{"compound": "Pt(111) surface with a 1/4 ML (2×2) oxygen overlayer in fcc hollow sites", "system": "Pt atom (in C9H15Pt; bonded to 8 C) of the adsorbed product of the step Pt(MeCp)Me3 → C9H15Pt* + H* (Pt(MeCp)Me3 dissociates at a C-H bond of the ring's methyl), surface coverage 0.94 nm⁻²", "method": "PBEsol ΔSCF on r2SCAN+rVV10 geometries", "remark": "its lab check passed, but had no case like this; the program warned about the relaxation's electronic state; the product may have lower forms; less sure for a transition metal in a compound", "Pt 4f7/2 binding energy (referenced to the Fermi level, calibrated to one measured line) [eV]": 72.74, "ΔE_B(Pt 4f7/2) relative to the substrate line [eV]": 1.68}